DFT results

Formula & Symmetry & System & Method & Cell volume per atom [Å^3/atom] \\
\hline
HfVSSe3 & P3m1 & - & rev-vdW-DF2 & 21.7 \\
HfTi3O8 & Immm & +0.75% uniaxial strain along [010] & PET-OMAD-S (machine-learned potential) & 10.9 \\